Calculations on TiFe2NiO6 [R3, rhombohedral] with PET-OMat-S (machine-learned potential) yield a shear modulus (Hill average) of 81.95 GPa, a Young's modulus (Hill average) of 213.8 GPa, an elastic constant C11 of 309.7 GPa, an elastic constant C12 of 142.9 GPa, an elastic constant C13 of 119.0 GPa and an elastic constant C33 of 268.0 GPa.
Calculations on ordered TaNiAl0.5In0.5 [P-4m2, tetragonal] with DFT-r2SCAN yield a shear modulus (Hill average) of 93.16 GPa, a Young's modulus (Hill average) of 235.6 GPa, an elastic constant C11 of 290.9 GPa, an elastic constant C12 of 110.9 GPa and an elastic constant C13 of 98.59 GPa.
Calculations on W3Se4 [P63/m, hexagonal] (lattice fixed to that of Nb3Se4) with DFT-PBEsol yield a shear modulus (Hill average) of 26.75 GPa, a Young's modulus (Hill average) of 68.69 GPa, an elastic constant C11 of 66.38 GPa, an elastic constant C12 of 41.12 GPa, an elastic constant C13 of 37.85 GPa and an elastic constant C33 of 124.9 GPa.
Calculations on Ge7Si4C3 [R3m, rhombohedral] with PET-OMat-S (machine-learned potential) yield a shear modulus (Hill average) of 56.17 GPa, a Young's modulus (Hill average) of 139.1 GPa, an elastic constant C11 of 155.8 GPa, an elastic constant C12 of 45.78 GPa, an elastic constant C13 of 46.77 GPa and an elastic constant C33 of 215.2 GPa.
With N12, we obtain for YIn3Sc2N6 [P3m1, trigonal] a shear modulus (Hill average) of 103.7 GPa, a Young's modulus (Hill average) of 262.3 GPa, an elastic constant C11 of 352.6 GPa, an elastic constant C12 of 113.7 GPa and an elastic constant C13 of 98.83 GPa.
Calculations on AgRu8 [I4/mmm, tetragonal] with MACE-MPA-0 (machine-learned potential) yield a shear modulus (Hill average) of 133.7 GPa, a Young's modulus (Hill average) of 337.5 GPa, an elastic constant C11 of 393.6 GPa, an elastic constant C12 of 137.7 GPa, an elastic constant C13 of 168.3 GPa and an elastic constant C33 of 393.0 GPa.
Calculations on ordered TiNBr0.5I0.5 [Pmm2, orthorhombic] with r²SCAN+D3(BJ) yield a shear modulus (Hill average) of 34.55 GPa, a Young's modulus (Hill average) of 83.88 GPa and a Poisson's ratio (Hill average) of 0.214.
With MACE-MPA-0 (machine-learned potential), we obtain for IrGe [P63/mmc, hexagonal] a shear modulus (Hill average) of 51.62 GPa, a Young's modulus (Hill average) of 142.0 GPa, an energy relative to the Pnma structure of 76.12 meV/atom, a Poisson's ratio (Hill average) of 0.375, a longitudinal speed of sound in a polycrystal of 4.411 km/s and a transverse speed of sound in a polycrystal of 1.971 km/s.
Calculations on PtHf3Se8 [P1, triclinic] (P1-ordered) with PET-OMAD-S+D3(BJ) (machine-learned potential) yield a shear modulus (Hill average) of 25.47 GPa, a Young's modulus (Hill average) of 64.29 GPa, a highest zone-centre vibration of the computed cell of 238.4 cm⁻¹ and a Poisson's ratio (Hill average) of 0.262.
Calculations on Pd3PtFe4 [C2/m, monoclinic] with SevenNet-0 (machine-learned potential) yield a shear modulus (Hill average) of 51.92 GPa, a Young's modulus (Hill average) of 136.3 GPa, a Poisson's ratio (Hill average) of 0.313, a longitudinal speed of sound in a polycrystal of 4.149 km/s, a transverse speed of sound in a polycrystal of 2.165 km/s and an elastic Debye temperature of 300.5 K.
With SevenNet-0 (machine-learned potential), we obtain for CuTaSi [P63/mmc, hexagonal] a shear modulus (Hill average) of 54.59 GPa, a Young's modulus (Hill average) of 150.5 GPa, an elastic constant C11 of 286.1 GPa, an elastic constant C12 of 170.5 GPa, an elastic constant C13 of 183.8 GPa and an elastic constant C33 of 224.5 GPa.
Calculations on Pt2PN3 [P21, monoclinic] with PET-MAD-S 1.6 (machine-learned potential) yield a shear modulus (Hill average) of 143.6 GPa, a Young's modulus (Hill average) of 355.9 GPa, a Poisson's ratio (Hill average) of 0.239, a longitudinal speed of sound in a polycrystal of 5.992 km/s, a transverse speed of sound in a polycrystal of 3.507 km/s and an elastic Debye temperature of 520.9 K.
With PET-OMat-S (machine-learned potential), we obtain for MoPt3NiSi7 [Pmm2] a shear modulus (Hill average) of 24.69 GPa, a Young's modulus (Hill average) of 70.26 GPa, a Poisson's ratio (Hill average) of 0.423, a longitudinal speed of sound in a polycrystal of 4.751 km/s, a transverse speed of sound in a polycrystal of 1.737 km/s and an elastic Debye temperature of 233.8 K.
Calculations on ordered Zr0.5Ti0.5Co [P4/mmm, tetragonal] (P4/mmm configuration, 67% heteroatomic pairs) with PET-OMat-S (machine-learned potential) yield a shear modulus (Hill average) of 51.00 GPa, a Young's modulus (Hill average) of 135.4 GPa, a highest zone-centre vibration of the computed cell of 271.9 cm⁻¹, an energy relative to the Fm-3m order of 2.637 meV/atom, a Poisson's ratio (Hill average) of 0.328 and a longitudinal speed of sound in a polycrystal of 5.254 km/s.
Calculations on NaKFrP [P-3m1, trigonal] with DFT-PBEsol yield a shear modulus (Hill average) of 5.40 GPa, a Young's modulus (Hill average) of 13.00 GPa, an elastic constant C11 of 29.73 GPa, an elastic constant C12 of 8.63 GPa, an elastic constant C13 of 3.09 GPa and an elastic constant C33 of 4.32 GPa.
Calculations on Ga2SrP2 [P63/mmc, hexagonal] with DFT-PBEsol yield a shear modulus (Hill average) of 46.47 GPa, a Young's modulus (Hill average) of 112.9 GPa, an elastic constant C11 of 129.6 GPa, an elastic constant C12 of 37.46 GPa, an elastic constant C13 of 33.78 GPa and an elastic constant C33 of 124.8 GPa.
Calculations on Cu2NiCo2 [R-3m, rhombohedral] with EAM (force field) yield a shear modulus (Hill average) of 63.54 GPa, a Young's modulus (Hill average) of 166.8 GPa, an elastic constant C11 of 263.3 GPa, an elastic constant C12 of 107.5 GPa, an elastic constant C13 of 80.70 GPa and an elastic constant C33 of 270.6 GPa.
With CHGNet 0.3.0 (machine-learned potential), we obtain for copper(I) selenide [Pn-3m, cubic] a shear modulus (Hill average) of 7.83 GPa, a Young's modulus (Hill average) of 22.77 GPa, an elastic constant C11 of 91.47 GPa, an elastic constant C12 of 78.79 GPa, an elastic constant C44 of 9.02 GPa and a Poisson's ratio (Hill average) of 0.454.
Calculations on La2AsBi [Imma, orthorhombic] with PET-OMAD-S (machine-learned potential) yield a shear modulus (Hill average) of 14.50 GPa, a Young's modulus (Hill average) of 39.76 GPa, a highest zone-centre vibration of the computed cell of 138.4 cm⁻¹, an energy relative to the R-3m order of 31.44 meV/atom, a Poisson's ratio (Hill average) of 0.371 and a longitudinal speed of sound in a polycrystal of 3.132 km/s.
Calculations on RuOsLi2F12 [C2, monoclinic] with SevenNet-0 (machine-learned potential) yield a shear modulus (Hill average) of 9.91 GPa, a Young's modulus (Hill average) of 26.17 GPa, a Poisson's ratio (Hill average) of 0.321, a longitudinal speed of sound in a polycrystal of 2.968 km/s, a transverse speed of sound in a polycrystal of 1.526 km/s and an elastic Debye temperature of 216.3 K.
With PET-OMAD-S (machine-learned potential), we obtain for MoTi7 [P4/mmm, tetragonal] a shear modulus (Hill average) of 6.72 GPa, a Young's modulus (Hill average) of 19.74 GPa, an elastic constant C11 of 113.0 GPa, an elastic constant C12 of 106.2 GPa, an elastic constant C13 of 104.5 GPa and an elastic constant C33 of 109.5 GPa.
With PET-OMat-S (machine-learned potential), we obtain for Nb5WMo4 [P4/mmm] a shear modulus (Hill average) of 56.11 GPa, a Young's modulus (Hill average) of 154.8 GPa, an elastic constant C11 of 336.0 GPa, an elastic constant C12 of 153.4 GPa, an elastic constant C13 of 153.6 GPa and an elastic constant C33 of 337.5 GPa.
With SevenNet-0 (machine-learned potential), we obtain for MgHfF6 [P-31c] a shear modulus (Hill average) of 33.40 GPa, a Young's modulus (Hill average) of 74.27 GPa, an elastic constant C11 of 59.63 GPa, an elastic constant C12 of 6.32 GPa, an elastic constant C13 of 18.21 GPa and an elastic constant C33 of 94.32 GPa.
With PET-OMat-S (machine-learned potential), we obtain for PbGe4SiN8 [I-4, tetragonal] a shear modulus (Hill average) of 85.93 GPa, a Young's modulus (Hill average) of 220.6 GPa, an elastic constant C11 of 237.7 GPa, an elastic constant C12 of 131.9 GPa, an elastic constant C13 of 134.5 GPa and an elastic constant C33 of 251.4 GPa.
With GFN1-xTB (tight binding), we obtain for AlGa3NP3 [Pmm2, orthorhombic] a shear modulus (Hill average) of 39.73 GPa, a Young's modulus (Hill average) of 100.8 GPa, a Poisson's ratio (Hill average) of 0.269, a Vickers hardness (empirical estimate) of 5.999 GPa, a longitudinal speed of sound in a polycrystal of 5.882 km/s and a transverse speed of sound in a polycrystal of 3.307 km/s.
Calculations on Al6Eu2CaGe6 [P-31m, trigonal] with PET-OMat-S (machine-learned potential) yield a shear modulus (Hill average) of 30.11 GPa, a Young's modulus (Hill average) of 76.29 GPa, an elastic constant C11 of 102.7 GPa, an elastic constant C12 of 30.79 GPa, an elastic constant C13 of 38.36 GPa and an elastic constant C33 of 74.08 GPa.
With PET-MAD-S 1.6 (machine-learned potential), we obtain for NbCu6Al5 [Cmmm] (remark: doubtful: it relaxed to a cell whose proportions differ from the given one's by over 8%) a shear modulus (Hill average) of 38.52 GPa, a Young's modulus (Hill average) of 104.3 GPa, a Poisson's ratio (Hill average) of 0.353, a longitudinal speed of sound in a polycrystal of 5.196 km/s, a transverse speed of sound in a polycrystal of 2.475 km/s and an elastic Debye temperature of 348.9 K.
With PET-OMat-S (machine-learned potential), we obtain for β1-potassium hexafluorouranate(IV) a shear modulus (Hill average) of 18.16 GPa, a Young's modulus (Hill average) of 48.03 GPa, an elastic constant C11 of 68.22 GPa, an elastic constant C12 of 34.96 GPa, an elastic constant C13 of 23.31 GPa and an elastic constant C33 of 109.6 GPa.
Calculations on ordered Cd0.25Mg0.75Se0.5Te0.5 [R3m, rhombohedral] with MACE-MPA-0 (machine-learned potential) yield a shear modulus (Hill average) of 14.42 GPa, a Young's modulus (Hill average) of 38.61 GPa, an elastic constant C11 of 62.63 GPa, an elastic constant C12 of 30.37 GPa, an elastic constant C13 of 25.89 GPa and an elastic constant C33 of 69.67 GPa.
With PET-OMat-S (machine-learned potential), we obtain for NiSr3O [Pm-3m, cubic] a shear modulus (Hill average) of 7.86 GPa, a Young's modulus (Hill average) of 21.91 GPa, an elastic constant C11 of 35.43 GPa, an elastic constant C12 of 33.85 GPa, an elastic constant C44 of 22.56 GPa and a Poisson's ratio (Hill average) of 0.394.
With MACE-MPA-0 (machine-learned potential), we obtain for Na2BaSiS3Se [P1, triclinic] a shear modulus (Hill average) of 13.92 GPa, a Young's modulus (Hill average) of 35.65 GPa, a Poisson's ratio (Hill average) of 0.280, a longitudinal speed of sound in a polycrystal of 3.839 km/s, a transverse speed of sound in a polycrystal of 2.121 km/s and an elastic Debye temperature of 237.7 K.
With EAM (force field), we obtain for Cu7Ni3 [Cm, monoclinic] a shear modulus (Hill average) of 56.17 GPa, a Young's modulus (Hill average) of 148.1 GPa, a Poisson's ratio (Hill average) of 0.318, a longitudinal speed of sound in a polycrystal of 4.894 km/s, a transverse speed of sound in a polycrystal of 2.529 km/s and an elastic Debye temperature of 370.9 K.